DFT results

ordered W0.5Mo0.5O3 (C2/m) / PBE (remark: doubtful: the gap is so narrow that the bands may be inverted) / effective mass of electrons 0.23 m_0